Calculated properties

*CH3CH(CH3)OH → *CH3C(CH3)OH + *H on (CH3)3CN*-precovered Mo(110), 2.9 (CH3)3CN* nm⁻², A = 1.75 nm² by r²SCAN+rVV10//rev-vdW-DF2 (remark: the same calculation in rev-vdW-DF2 missed its lab check on clean surfaces' barriers; the clean surface's cell may differ in width) → E_TS(covered) − E_TS(clean), both relative to the gas phase 0.99 eV